At the r2SCAN level, an extra W atom in organosilicate glass (SiCOH) with two methyl groups to three Si (charge 0, mean over cells' lowest sites) (remark: not checked against measurements; the glass is a bond-switching model) shows an E<sub>sol</sub> (ref. bulk W) of 4.97 eV and an incorporation energy relative to an isolated W atom of -2.96 eV.
According to harmonic transition-state theory on RPBE//rev-vdW-DF2, the reaction HI* → H* + I* on Ir(111) precovered with 3.1 acac per nm² (1.61 nm² cell, acac: acetylacetonate) (remark: the layer has a lower arrangement that the search missed; the barrier may be far too high, as the path may not begin at the reactant's lowest pose; the layer rearranges into a higher form than its reference, and a lower one may exist; the search may have missed a lower arrangement of the layer; the saddle is mainly another motion than the bond's breaking) has a log10 of the reactive sticking coefficient at 300 °C, neglecting site blocking by the layer of -18.7.